Simulation summary

Cr3B2 (P4/mbm) by r2SCAN → average volume per atom 8.9 A^3/atom